Calculated properties

With r2SCAN+rVV10, we obtain for Cu₂HgSiTe₃Se (space group Cm, No. 8) an elastic stiffness constant C44 of 32.9 GPa, an elastic stiffness constant C55 of 33.2 GPa, an elastic stiffness constant C66 of 15.9 GPa, an elastic stiffness constant C15 of -0.6 GPa, an elastic stiffness constant C25 of -0.6 GPa and an elastic stiffness constant C35 of -1.5 GPa.